* V3Mn3C (Fd-3m): r2SCAN density 6.58 g/cm³, cohesive energy 4.67 eV/atom, states at Fermi level 0.512 per eV per atom
* HP3-S₂Si: r2SCAN magnetic moment 0.00 μB per atom
* Nb6BeSn (Pm-3): r2SCAN formation energy -0.02 eV per atom
* O₆PbRuTe (P3̄1c, #163): HSE06 calculated least direct gap 2.01 eV
* NbIn5Al (P4/mmm): r2SCAN density 6.89 g/cm³, energy above competing phases 367 meV/atom, cohesive energy 2.91 eV/atom, states at Fermi level 0.45 per eV per atom
* Al₂STe₂ (Imm2, #44): r2SCAN+rVV10 volume 30.1 Å³ per atom
* Cu₅Zr₃ (P2₁, #4): the learned potential PET-MAD, at its own relaxed structure and not DFT's volume in a learned potential, at its own relaxed structure 15.88 Å³ per atom, formation energy in a learned potential, at its own relaxed structures -0.124 eV per atom, energy above rivals in a learned potential, at its own relaxed structures 61 meV per atom
* BIr₃Sc (Pm3̄m, #221): r2SCAN density 15.05 g/cm³, energy above competing phases 92 meV/atom, cohesive energy 7.02 eV/atom, states at Fermi level 0.42 per eV per atom